First-principles data

| compound | symmetry | theory | volume [Å³/atom] |
|---|---|---|---|
| AlMgO<sub>5</sub>P | Pnnm, #58 | r2SCAN | 11.5 |